Computed values

compound	space group	case	functional	remark	result
Mo	Im-3m	random distribution of Ge on the Mo sublattice, 12.0 per 100 lattice sites	PBEsol	-	theoretical density 10.2 g/cm3; volumetric strain with respect to the ideal crystal with an equal number of sites (error bar of at least 0.5 percentage points) -0.7 %
Pd monomer at a close-packed step on Al(100)	-	-	RPBE	the same calculation in r2SCAN+rVV10 missed its lab check on barriers	diffusion barrier for hops on the terrace above the step 0.983 eV; activation energy for adatom hopping along the foot of the step 0.540 eV; E_hop for descent over the step (from the upper edge) 1.095 eV; Ehrlich–Schwoebel barrier for hopping (step-descent saddle energy minus terrace saddle energy) 0.136 eV; E_a for step descent by exchange (initial state at the upper step edge) 0.454 eV; ΔE_ES for the exchange mechanism, E_TS(descent) − E_TS(terrace) -0.505 eV
reaction CO* → C* + O* on Si-terminated ZrSi2(021) (axes c < a < b)	-	-	rev-vdW-DF2	-	C–O distance in the transition state, breaking bond 1.86 Å; imaginary frequency of the transition state (magnitude, rigid slab) 410 1/cm; net charge on the adsorbate at the saddle point (Bader partitioning) -2.84 e; zero-point vibrational energy correction to the forward reaction barrier -0.06 eV
4H-SiC	P63mc	vanadium (V, which isn't a vacancy) on Si's site next to a vacancy of Si, on the hexagonal site of Si and the quasi-cubic site of Si, net spin 1 μB at charge -2 and 0 μB at charge -3	DD-r2SCAN + one-dimensional multiphonon theory with HSE06 coupling	the spin is unsure; may be a broken-symmetry spin state; such values missed their lab check badly, and real capture can be far faster	direct multiphonon-emission cross section for conduction-band electron capture at 300 K, q = -2 1.1e-20 cm²
low-density a-InGaZnO4 model with ρ = 4.75 g·cm⁻³	-	metal with a share of the trapped electrons at an O vacancy (charge 0)	r2SCAN ΔSCF	not checked against measurements; a learned potential made the glass; some sites aren't minima in HSE06; some sites include a lasting rearrangement of the glass	Ga 2p core-level shift (CLS) averaged over 18 Ga sites and referenced to the mean Ga binding energy in the defect-free film -0.45 eV; min. ΔBE(Ga 2p) (18 Ga sites, vs. mean Ga BE of the defect-free film) -0.93 eV; Ga 2p BE shift vs. the defect-free film's Ga mean (highest of 18 sites occupied by Ga) -0.04 eV; dispersion (1 s.d.) of gallium 2p core-level shifts among the 18 such sites occupied by gallium 0.29 eV; In 3d core-level shift (CLS) averaged over 34 In sites and referenced to the mean In binding energy in the defect-free film -0.25 eV; min. ΔBE(In 3d) (34 In sites, vs. mean In BE of the defect-free film) -1.04 eV
β-Si3N4(0001) with 6.0 NH2 and 6.0 NH per nm²	-	reaction N-Zr(NH2)(NMe2)2* + NH3 → N-Zr(NH2)2(NMe2)* + HNMe2 (co-reactant's ligand exchange; following N-H* + Zr(NMe2)4 → N-Zr(NMe2)3* + HNMe2 and then N-Zr(NMe2)3* + NH3 → N-Zr(NH2)(NMe2)2* + HNMe2; the grafted Zr is bonded to one NH and one NH2 of the surface), 1.50 nm² cell	HSE06-D3(BJ)//r2SCAN+rVV10 with a ωB97M-V cluster correction	r2SCAN+rVV10 missed its lab check on barriers	activation energy from the adsorbed state 0.95 eV; ΔE‡ relative to separated reactants 0.39 eV; reverse activation barrier E_a,r with respect to the adsorbed products 0.88 eV; overall energy barrier including desorption (largest rise from any state to a subsequent one) 0.95 eV
otherwise pristine AlN(11-20) surface	-	reaction H2O(g) + C2H5* → OH* + C2H6(g) (exchange with a surface group; the molecule's H atom bonds to the surface group's C atom, and the rest of the molecule stays on the surface) at a surface Al atom, a neighbouring N bears H, 1.07 nm² cell	r2SCAN+rVV10	not checked against measurements	overall reaction energy ΔE (isolated reactants → isolated products) -1.65 eV
one Hf atom on suspended single-layer 1H-MoSe2 with two adjacent Se2 double vacancies, each an empty column	-	-	r2SCAN+rVV10	this method missed its lab check; at its deepest site the atom has taken the place of one Mo, which it pushed off	E_sheet + E_free atom − E_sheet+atom at the most stable site 7.18 eV; adsorption energy at the most stable site relative to bulk Hf, negative if more stable than the bulk -0.50 eV; relative energy of the deepest site (zero: adatom on pristine sheet) -4.87 eV
V_GaH_2 complex near the Al2O3/GaN(0001) interface	-	0.8 Å into the GaN from interface 1, the Ga face, (0001), of GaN against Al2O3	HSE06	one site in one model; includes a wider rearrangement of the stack; not checked against measurements	binding energy relative to 2 free H atoms (positive if bound), Fermi level at the CBM of GaN 7.20 eV
clean Si(100)-p(2×2) with buckled dimers	-	N atom (in C8H24N4Ta; bonded to 2 C and Ta, and to Si of the surface) of reacted Ta(NMe2)5 (split into C6H18N3Ta (on Si) and 2 × C2H6N (on Si)), coverage 0.85 per nm²	r2SCAN ΔSCF on r2SCAN+rVV10 geometries	not checked against measurements; other products may be lower	core-level N 1s binding-energy shift relative to N bonded to 2 C and Ta in gaseous Ta(NMe2)5, a mean over 5 such atoms 1.22 eV; initial-state N 1s chemical shift relative to N bonded to 2 C and Ta in gaseous PDMAT, averaged over 5 such sites 2.76 eV; final-state contribution to the N 1s core-level shift vs. N bonded to 2 C and Ta in gas-phase Ta(NMe2)5, averaged over 5 such atoms -1.54 eV
bare m-HfO2(-111) surface	-	C atom (bonded to 3 H and C; one of 2 alike) of intact adsorbed Ru(EtCp)2, coverage 0.76 per nm²	HSE06 ΔSCF on r2SCAN+rVV10 geometries	not checked against measurements	core-level C 1s binding-energy shift (relative to C bonded to 3 H and C in gaseous Ru(EtCp)2) 0.05 eV
siloxane-terminated α-quartz SiO2(0001)	-	band of the antisymmetric Si-C stretch of CH3 bonded to Si (mixed with the rock of CH3 bonded to Si; one mode per cell) at the reacting site after the step SiMe3(NMe2) → SiMe3* + NMe2*, 1.4 nm² cell	rev-vdW-DF2	the product may have lower forms	⟨d⟩ of the stretching bonds 1.874 Å
Cu	Fm-3m	pair of substitutional cobalt (replacing copper) and interstitial hydrogen atoms, 108-site supercell, 1.63 Å apart, sharing 3 host neighbours, H beside 3 Cu	r2SCAN	not checked against measurements; the functionals find different magnetic states; a lower filling of the d orbitals may be missing	E_bind (> 0 attractive, < 0 repulsive) -0.140 eV
clean ZrN(100) surface after uptake of 1.2 Br atoms/nm²	-	0.84 nm² cell	r2SCAN+rVV10	-	mean net atomic charge (Bader) before modification, surface Zr that gains 1 added Br neighbors 2.00 e; average Bader charge on surface Zr atoms with 1 added Br, after surface modification 2.16 e; average initial length of the Zr–N back bonds left unbroken by the modification, for surface Zr atoms that bond to 1 added Br 2.267 Å; avg. Zr-N back bond length, modified surface, intact bonds, surface Zr with 1 added Br 2.303 Å
wurtzite GaN	-	defect pair of fluorine at an interstitial site and a calcium atom occupying a gallium lattice site, charge -1, spin 1/2, about C1 symmetry, nucleus: N with 4 Ga at 1.94 to 1.96 Å, 2.72 Å from the atom with the most spin	HSE06	the sign means little, as η is near 1	e²Qq/h (¹⁴N) -0.21 MHz; EFG asymmetry (V_xx − V_yy)/V_zz 0.95
Ir(111) with 0.25 ML of O in fcc hollows, (2×2)	-	band of the symmetric Ru-C stretch of CH bonded to two C and Ru (one mode per cell) at the reacting site after the step RuCp2 → C10H9Ru* + H* (RuCp2 dissociates at a C-H bond of a ring), 1.0 nm² cell	PBEsol	the product may have lower forms	⟨d⟩ of the stretching bonds 2.199 Å
H diffusion along the coincidence interface of Mo(110) with bcc Ta(110)	-	matched at 9:8 surface cells, rotated by 19.5°, Ta strained by 1.1% and 1.1%	RPBE	the same calculation in r2SCAN missed its lab check; an idealized interface; the defect probably lies lower away from the interface; an atom of the conductor has entered the other material	energy of the segregated solute minus that at its most stable site in bulk Mo -0.37 eV
SiHI(ads) → SiI(ads) + H(ads) on Ti5Si3(0001) with mixed Si/Ti termination	-	-	r2SCAN+rVV10//rev-vdW-DF2	the same calculation in rev-vdW-DF2 missed its lab check; run without spin, with rev-vdW-DF2's change with spin added; the program warned about an electronic state	E_TS − E_IS, with the adsorbed reactant as initial state 0.98 eV
diffusion of the pair of substitutional S and a vacancy on Si sites along the (101) twin boundary in C54 TiSi2	-	with a the shortest axis and c the longest	r2SCAN	not checked against measurements	point-defect segregation energy from bulk TiSi2 (negative if exothermic) -1.29 eV
InAlP2 (P-4m2) with 6.25% of the P sites occupied by C (1.4×10²¹ cm⁻³)	-	ordered alloy, periodic array of neutral dopants, at the undoped r2SCAN lattice, no spin-orbit coupling	TASK on r2SCAN geometries	not checked against measurements	band velocity at E_F normalised to the undoped value after correction for band folding by the dopant array 0.96; Fermi-surface spectral weight of the unfolded band 98 %; carbon admixture in the band at the Fermi energy 5.0 %; projected weight of the undoped band on the atom to be replaced, at the Fermi surface 4.9 %
reaction in which H3PO4 in water splits the Si–N bond of Si(OH)-NH at one vertex of a Si4(NH)6 cage mimicking silicon nitride (all other vertices bearing H)	-	3 further explicit waters, etchant at 1 mol/L, associative path	ωB97M-V/C-PCM//B3LYP-D4	this method missed its lab check	ΔG of the first intermediate (adduct) vs. separated reactants at 25 °C -22.2 kJ/mol; free energy of intermediate 2 (an adduct) with respect to the isolated reactants at 25 °C -29.2 kJ/mol; G(TS2) − G(separated reactants) for H transfer at 25 °C -24.8 kJ/mol; Gibbs energy ΔG at 25 °C of the third intermediate (an adduct) referenced to infinitely separated reactants -28.8 kJ/mol
zincblende Si0.5Ge0.5	-	defect pair of a vacant silicon site and a tin atom occupying a germanium lattice site, an ordered alloy, charge -1, spin 1/2, about Cs symmetry, nucleus: Si with 4 Ge at 2.39 to 2.40 Å, 7.14 Å from the atom with the most spin, mean of 2 alike	r2SCAN on HSE06 geometries	sensitive to the k-mesh	atomic spin population (Voronoi partitioning) 0.013 electrons
cubic Sc2O3	Ia-3	defect pair of a vacant scandium site and a nitrogen atom occupying an oxygen lattice site, charge +4, C1 symmetry	r2SCAN	-	interatomic distance d_N–O from the defect N, averaged over 2 adjacent O atoms 1.238 Å; net μ_spin 0 μ_B
reaction Cu(P(CH3)3)(acac)(g) + 3 Al(C2H5)3(g) → CuAl2(s) + Al(C2H5)2(acac)(g) + P(CH3)3(g) + 7 C2H4(g) + 7/2 H2(g)	-	acac: acetylacetonate	CCSD(T) with measured sublimation enthalpies and rev-vdW-DF2's formation energy of the solid	-	enthalpy of reaction at 298 K 2.67 eV